Simulation summary

- TlLuS2 (space group R-3m, rhombohedral): GGA-PBEsol density 7.679 g/cm³, mean distance to the nearest neighbour 2.791 Å, lattice constant a 3.871 Å, lattice constant c 22.17 Å, mean distance from the Lu site to its 6 nearest neighbours 2.667 Å; vs experimental value: a = 3.98, c = 22.59 Å (alpha-NaFeO2 type)
- delta′-NbN, starting from the NiAs-type structure: GGA-PBE density 8.139 g/cm³, mean distance to the nearest neighbour 2.239 Å, lattice constant a 2.932 Å, lattice constant c 5.862 Å, shortest distance from Nb to another atom 2.239 Å; vs experimental value: a = 2.968, c = 5.535 Å (δ (NbN II), hexagonal, X-ray powder diffraction); NbN (hexagonal): density 8.43 g/cm³